First-principles data

1. C13H13ClFNO6 (P21): r2SCAN+rVV10 EFG V_zz (N) -3.09 ×10²¹ V/m², EFG asymmetry (N) 0.11, magnitude of the N quadrupole coupling constant 1.52 MHz, position of the highest-frequency peak in the nitrogen NQR spectrum 1.19 MHz, EFG V_zz (Cl) 34.9 ×10²¹ V/m², EFG asymmetry (Cl) 0.10
2. monoclinic ordered KSr0.5Ca0.5F3 (P21/c): r²SCAN magnitude of the Sr quadrupole coupling constant 13.3 MHz, position of the highest-frequency peak in the strontium NQR spectrum 2.18 MHz, EFG V_zz (Ca) 0.64 ×10²¹ V/m², EFG asymmetry (Ca) 0.39, magnitude of the Ca quadrupole coupling constant 0.634 MHz, position of the highest-frequency peak in the calcium NQR spectrum 0.134 MHz
3. rhombohedral HfH2S (R3m): r²SCAN electron effective mass m_n* (density of states) 2.4 m0, conduction band effective density of states N_c at room temperature 9.6e+19 cm^-3, spacing of the two lowest CBs 0.00 eV, m_h 0.25 m0, hole DOS mass m_dh 0.66 m0, valence-band effective DOS at room temperature 1.3e+19 cm^-3
4. rhombohedral SrZnCr2O8 (R-3): r²SCAN K/G 1.93, longitudinal speed of sound 4.97 km s⁻¹, sound velocity v_T (shear mode) 2.75 km s⁻¹, Debye velocity 3.06 km s⁻¹, T_Debye 393 K, theoretical minimum κ_L 1.1 W/m·K
5. Mg3AuIn (Pm-3m): r²SCAN ħω_p 6.01 eV, root mean square (RMS) electron velocity on the Fermi surface 9.59 ×10⁵ m/s, ρλ 13.8 ×10⁻¹⁶ Ω m²
6. tetragonal Tl2MnSnSe4 (I-42m): r2SCAN+rVV10 number of electrons in occupied 6s states per Tl atom 1.8, occupied Tl 6s band centre relative to the VBM -4.65 eV, number of electrons in occupied 6p states per Tl atom 1.0, number of electrons in occupied 3d states per Mn atom 5.3, occupied Mn 3d band centre relative to the VBM -2.86 eV, number of electrons in occupied 5s states per Sn atom 1.3
7. tetragonal TaVIr2 (P4/mmm): r²SCAN formation energy -0.62 eV atom⁻¹
8. Sc3Zr3MnTe2 (P-62m): r²SCAN mean imaginary part of the interband dielectric function from 800 to 2500 nm 33
9. AgVAsO6 (C2/c): r²SCAN EFG V_zz (As) 1.18 ×10²¹ V/m², EFG asymmetry (As) 0.00, magnitude of the As quadrupole coupling constant 8.90 MHz, position of the highest-frequency peak in the arsenic NQR spectrum 4.45 MHz
10. triclinic C32H28F6N8O4Zn (P-1): r2SCAN+rVV10 effective mass of electrons at an angle of 3° to the crystallographic a axis 2.6 m0, electron effective mass m* along a direction tilted 3° from the reciprocal axis b* 20 m0, electron effective mass m_e* at 4° from the (001) normal 27 m0
11. tetragonal CaIr2Zn9 (I41/amd): r²SCAN lightness (L*) 81, CIELAB red-green coordinate a* 2, b* coordinate in CIELAB colour space 0.00, CIELAB chroma C* 2
12. orthorhombic Y2PdPt5 (Pbam): r²SCAN 450 nm reflectance 64 %, 550 nm reflectance 57 %, 633 nm reflectance 51 %, 650 nm reflectance 50 %